Simulation summary

Formula & Symmetry & Theory & Result \\
\hline
CrTiIrO6 & P4_2nm & r2SCAN+U & site moments (Cr) 2.24 μB; site moments (Ir) -0.69 μB \\
InGa2UBr8 & P2/m & r2SCAN+rVV10 & site moments (U) 2.73 μB \\
Tl3Bi3VS8 & R-3m & r2SCAN+rVV10 & site moments (V) 1.45 μB \\
VNi2Pt8 & C2/m & r2SCAN & site moments (V) -1.30 μB; site moments (Ni) 0.96 μB \\
WFe4Rh & F-43m & r2SCAN & site moments (W) -0.79 μB; site moments (Fe) 2.51 μB; site moments (Rh) 0.47 μB \\
Th2PuO6 & P-3m1 & r2SCAN+U & site moments (Pu) 3.67 μB \\
LaCeAl2O6 & R32 & r2SCAN+U & site moments (Ce) 0.95 μB \\
RbCeCo2Cl8 & R-3 & r2SCAN+U+rVV10 & site moments (Ce) 1.01 μB; site moments (Co) 2.55 μB \\
Co2Ni3Cu & P-3m1 & r2SCAN & site moments (Ni) 0.69 μB; site moments (Cu) 0.05 μB \\
Ac3Zn2CoO9 & P-3m1 & r2SCAN+U & site moments (Zn) -0.11 μB; site moments (Co) 1.14 μB \\
TaNbCrFe & P4mm & r2SCAN & site moments (Ta) -0.28 μB; site moments (Nb) -0.33 μB; site moments (Cr) 0.45 μB; site moments (Fe) 1.68 μB \\
Cs2NpIr3O12 & R-3m & r2SCAN & site moments (Np) -1.03 μB \\